{"formula": "Ta", "sg": "Im-3m", "case": "in uniaxial strain normal to (110), lateral lattice held", "xc": "DFT-r2SCAN", "interatomic distance for the most elongated Ta–Ta neighbor pair under 0% tensile strain [angstrom]": 2.860, "interatomic distance for the most elongated Ta–Ta neighbor pair under 1.2% tensile strain [angstrom]": 2.883, "interatomic distance for the most elongated Ta–Ta neighbor pair under 3% tensile strain [angstrom]": 2.918, "interatomic distance for the most elongated Ta–Ta neighbor pair under 6% tensile strain [angstrom]": 2.976}